Calculated properties

TASK predicts that Rb2BiIO6 in No. 225 (on the lattice of K2BiIO6) has a calculated electronic band gap of 2.4 eV.
DFT (r2SCAN) gives intermetallic AuPt2Zn in No. 119 (-3% biaxial strain in the (001) plane) a D(E) averaged from about 0.2 eV below to about 0.2 eV above EF of 0.644 states/eV per atom, a ⟨vF⟩ of 4.359 10⁵ m/s, an E_strain of 13.95 meV atom⁻¹ and an average of the two in-plane principal stresses (tension taken as positive) of -4.944 GPa.